DFT results

a-Si3N4 [4.3 NH2 + 4.3 NH per nm²] in comparison with a-SiO2 [4.1 OH per nm²], initial uptake of MoCl5 after the inhibitor acetylacetone (enol) (100 Pa; a layer with a one-molecule gap in each cell wherever it stays), precursor partial pressure 10 Pa by transition-state theory on HSE06-D3(BJ)//r²SCAN+rVV10 (no better than guessing on published processes) (remark: r2SCAN+rVV10 missed its lab check on sticking probabilities; first steps on ideal surfaces, not a film's selectivity; one patch of a glass that a learned potential made; the slab has a lower form; this approach missed its lab check on selectivity; uptake on Si3N4 may be too high; uptake on SiO2 may be too low) => log10 of the uptake rate on Si3N4 over that on SiO2 (250 °C) 0.3, log10 of the uptake rate on Si3N4 over that on SiO2 (400 °C) 1.1, log10 of the uptake rate on Si3N4 over that on SiO2 (550 °C) -5.6